* YCo2Si4 (space group Pnma): r²SCAN computed bandgap 0.00 eV